Relaxed structures from a DFT study of the aqueous oxidation of the Ge-Si bond of GeH(SiH3)(OH)-SiH3 (a cluster model of SiGe) by ClO⁻; 3 further explicit waters

They can include metastable forms and fragments. Learned potentials proposed many of the starting structures.

The reactants' complex (1 Cl, 1 Ge, 14 H, 5 O and 2 Si atoms, charge -1, singlet), relaxed in B3LYP-D4 in a continuum of water:
23
pbc="F F F"
O 0.523 1.443 0.933
Ge -1.066 0.654 1.392
Si -2.782 1.565 -0.018
Si -0.794 -1.727 1.222
O 1.19 0.528 -1.449
Cl 2.033 1.702 -2.346
O 2.896 -1.257 -0.494
O 2.687 0.047 1.997
O -0.591 -0.679 -3.011
H 0.781 1.156 0.004
H -1.265 1.098 2.858
H -2.759 3.05 0.041
H -2.569 1.141 -1.427
H -4.115 1.083 0.428
H 0.14 -2.228 2.262
H -2.111 -2.394 1.397
H -0.255 -2.073 -0.117
H 2.427 -2.105 -0.501
H 2.252 -0.603 -0.904
H 2.843 -0.493 1.19
H 1.92 0.606 1.733
H -1.451 -0.306 -2.766
H 0.066 -0.206 -2.424

The products' complex (1 Cl, 1 Ge, 14 H, 5 O and 2 Si atoms, charge -1, singlet), relaxed in B3LYP-D4 in a continuum of water:
23
pbc="F F F"
O -0.768 -1.105 1.319
Ge 0.797 -1.442 0.485
Si 2.651 -0.306 1.491
Si 0.004 -1.308 -2.602
O 0.604 -0.715 -1.183
Cl -2.416 2.712 -0.116
O 0.568 2.103 -1.053
O -0.923 1.427 2.31
O -2.901 -0.439 -0.413
H -0.796 -0.194 1.715
H 0.806 -2.965 0.286
H 3.798 -0.36 0.553
H 2.994 -0.988 2.762
H 2.259 1.099 1.752
H -0.834 -2.509 -2.353
H -0.809 -0.253 -3.252
H 1.12 -1.682 -3.506
H 0.593 1.125 -1.098
H -0.355 2.31 -0.787
H -0.038 1.823 2.334
H -1.388 1.9 1.578
H -2.793 0.536 -0.374
H -2.171 -0.77 0.155

An intermediate (1 Cl, 1 Ge, 14 H, 5 O and 2 Si atoms, charge -1, singlet), relaxed in B3LYP-D4 in a continuum of water:
23
pbc="F F F"
O -1.6 -0.774 0.198
Ge 0.074 -1.481 -0.198
Si 0.988 -1.928 1.979
Si 1.685 -0.381 -1.629
O 0.516 1.156 -1.558
Cl 1.035 2.547 -2.457
O -2.146 0.854 -2.002
O -1.568 0.806 2.359
O 0.455 2.249 1.04
H -1.929 -0.231 -0.555
H -0.255 -2.851 -0.863
H -0.014 -2.596 2.853
H 1.419 -0.669 2.64
H 2.171 -2.821 1.86
H 2.434 -1.737 -1.489
H 2.797 0.451 -1.084
H 1.581 -0.416 -3.116
H -2.584 1.68 -1.746
H -1.176 1.037 -1.909
H -1.662 0.21 1.565
H -2.411 1.278 2.423
H 0.447 1.829 0.153
H -0.257 1.789 1.537
